DFT results

Formula	Symmetry	Functional	Refractive index for 589 nm light polarised parallel to the a-axis	Refractive index along the b axis at 589 nm	Real part of the refractive index for E ∥ c at 589 nm
BaSbO2At	Cmcm	r2SCAN shifted to the HSE06 gap + SOC	2.29	2.25	2.32